Calculated properties

According to DFT (PBE), RbKCa2F6 [Fm-3m] (+3% uniaxial strain along [001], other dimensions held) has an electron band mass of 0.55 m0. At the PET-OMat-S (machine-learned potential) level, Nd₂O₆VZn [P4/mmm, No. 123] shows a volume of 12.1 Å3/atom. At the DFT (PBEsol) level, titanium orthosilicate (TiSiO₄) [I4̄, No. 82] shows a volume of 20.6 Å3/atom. According to WC, O₄TiV [P4̄2₁m, No. 113] (-2% uniaxial strain along [001]) has a density of states within about 0.4 eV of the Fermi energy of 0.377 states/eV per atom, a spin polarisation of the electronic states near the Fermi level of 81.96 % and a maximum site-projected spin moment of 0.862 Bohr magnetons.